Computed values

When a defect pair of a substitutional Sr impurity at the Hf site and a substitutional Sr impurity at the Hf site in ferroelectric orthorhombic HfO2 (charge 0, spin 1, about C1 symmetry, nucleus: Hf with 7 O at 2.02 to 2.27 Å, 4.01 Å from the atom with the most spin) is calculated with HSE06 (remark: the electron may be partly the host's own; the isotropic part lacks core polarization), the ¹⁷⁷Hf HFC principal value A_ii (lowest in magnitude) is 9.45 MHz, the intermediate-magnitude principal value of the ¹⁷⁷Hf hyperfine tensor is 9.60 MHz and the hafnium-177 hyperfine interaction tensor eigenvalue farthest from zero is 18.3 MHz.